Simulation summary

Within PET-MAD-S 1.6 (machine-learned potential), CsBeAs (C2/m) is found to have a V/N of 29.4 Å³ per atom.
WAl5 (R-3c) was studied in PBEsol, where its phonon resistivity ρ_ph perpendicular to c at room temperature equals 18.01 uOhm cm, its c-axis electron-phonon resistivity at room temperature equals 19.32 uOhm cm, its dimensionless electron–phonon coupling λ_el-ph equals 0.274 and its mean free path l_e of conduction electrons at room temperature equals 12.14 nm.